Simulation summary

Task: estimate the r2SCAN result for tetragonal SrC2 (space group I4/mmm) (+0.5% isotropic strain within the (100) plane).
Answer: cell length c 6.846 Å, density 3.207 g/cm³, mean nearest-neighbor separation 1.769 Å, minimum first-shell distance around Sr 2.795 Å, distance from Sr to its farthest first-shell neighbor 2.973 Å and lattice strain perpendicular to the (100) planes -0.263 %
In the lab, unstrained SrC2 (C11, I4/mmm) shows a = 4.12, c = 6.69 Å. In the lab, unstrained SrC2 (I4/mmm) shows a density of 3.26 g/cm³ (X-ray density).